Simulation summary

## NbVS$_4$ (P$\bar{6}$m2, hexagonal)
MS2 results
net magnetic moment μ: 0.2 μ_B/atom

## Ni$_3$Cu (I4/mmm, tetragonal)
PW91 results
net magnetic moment μ: 0.4 μ_B/atom